Calculated properties

formula  symmetry  method  result
Sr2Au4ZnSi3  No. 115  r²SCAN  per-atom electron population of the occupied Au(5d) states 9.6; occupied Au 5d band centre relative to EF -5.41 eV; per-atom electron population of the occupied Zn(3d) states 10; occupied Zn 3d band centre relative to EF -7.74 eV; per-atom electron population of the occupied Si(3p) states 3.4; occupied Si 3p band centre relative to EF -3.31 eV
LaNi2GaSb  No. 129  r²SCAN  CIELAB lightness 71; colour parameter a* 3; CIE b* 1; colour coordinate C* (CIELAB) 4
Pd6BiSb  P4/mmm  r²SCAN  per-atom electron population of the occupied Sb(5s) states 1.6; occupied Sb 5s band centre relative to EF -10.18 eV; per-atom electron population of the occupied Sb(5p) states 3.1; occupied Sb 5p band centre relative to EF -4.94 eV
NaLaPo2  No. 166  r2SCAN+rVV10  effective mass of conduction electrons within the a–b plane 0.50 m_0; electron effective mass along [001] 0.56 m_0